DFT results

Cs2LaBiS4 (space group #10) (lattice parameters set to Rb2LaBiS4 values) was studied in r²SCAN (remark: without LO-TO splitting), where its highest phonon wavenumber at q = 0 (without LO–TO splitting) equals 270 cm^-1. Cd4SSe2Te (space group #115) (pressure: 2 GPa) was studied in PBEsol, where its volume per atom equals 27.5 Å^3/atom. Within PET-MAD-S 1.6+D3(BJ) (machine-learned potential), ordered GaTe0.125Se0.875 (space group #156) ([11-20] axis strained by +1.5%, remaining dimensions unchanged) is found to have a strain energy per atom of 1.618 meV per atom and an applied uniaxial stress (σ > 0 for tension) of 1.349 GPa. ScGeSbTe4 (space group R3m) (+1.5% biaxial strain in the (0001) plane) was studied in rVV10 (remark: without LO-TO splitting), where its highest phonon wavenumber at q = 0 (without LO–TO splitting) equals 215 cm^-1. Measurements on unstrained MgSiO3 (enstatite, Pbca) find a band gap of 8.8 eV (300 K, normal-incidence specular reflectance). CaIrO3-type MgSiO3 (-2% strain applied along the [010] axis) was studied in RS-DDH, where its computed direct gap E_g,dir equals 8.462 eV. MgHfIrAl (space group #216) was studied in r²SCAN, where its static relative permittivity equals 33.3. HfSi (space group #63) (lattice parameters set to TiSi values) was studied in r²SCAN, where its computed band gap E_g equals 0.00 eV. Within AM05, Ba2Mg3In (space group #166) is found to have a volume per atom of 31.6 Å^3/atom. Ir2MnAl (space group #123) was studied in r²SCAN, where its near-Fermi-level density of states (DOS, window half-width ≈ 0.2 eV) equals 0.504 states/eV per atom, its ⟨v_F⟩ equals 3.855 10⁵ m/s, its spin polarisation near the Fermi level equals 78.96 % and its maximum local spin moment equals 3.904 Bohr magnetons. Within PBEsol, Lu5In (space group #123) (lattice parameters set to Y5In values) is found to have a near-Fermi-level density of states (DOS, window half-width ≈ 0.2 eV) of 1.302 states/eV per atom. CuBrCl (space group #11) was studied in r2SCAN+D3(BJ) (remark: doubtful), where its Hill shear modulus equals 11.13 GPa, its aggregate Young's modulus Y (VRH) equals 28.14 GPa, its maximum local spin moment equals 0.529 Bohr magnetons and its polycrystalline Poisson's ratio ν (Hill average) equals 0.264. RuPt (space group #123) was studied in PET-OMAD-S (machine-learned potential), where its polycrystalline shear wave velocity equals 3.055 km s⁻¹ and its Debye characteristic temperature from elastic data equals 418.8 K. HfTi2Te6 (space group P-31m) was studied in r2SCAN+D3(BJ), where its formation energy from the elements equals -0.87 eV/atom. NiPd4Al5 (space group #123) was studied in MS-PBEl (remark: doubtful: it includes the strain energy of another functional's geometry), where its formation energy from the elements equals -0.92 eV/atom. Within PBEsol, LiLuNiSn (space group F-43m) (+1% biaxial strain in the (001) plane) (remark: without LO-TO splitting) is found to have a highest phonon wavenumber at q = 0 (without LO–TO splitting) of 381 cm^-1. ScNbB2 (space group #38) was studied in LDA, where its computed band gap E_g equals 0.00 eV.